When Ni substitution for Al at the (112)[1-10] symmetric tilt GB in CuAl2 (θ phase) (one solute per 0.83 nm² of boundary area) is calculated with DFT-r2SCAN (remark: not checked against measurements), the impurity segregation energy at the most favourable site with respect to a substitutional lattice site in bulk CuAl2 (negative = exothermic) is -1.05 eV.